crystal; case; method; Bader charge on the reacting Co atom in the transition state [e]
hydroxylated monoclinic-phase HfO2 (-111), OH site density 2.3 per nm² terminal plus 2.3 per nm² bridging; reaction O-H* + CoCp2 → O-Co(C5H5)* + CpH (first ligand exchange), A = 1.31 nm² per surface cell; r2SCAN+rVV10; 0.90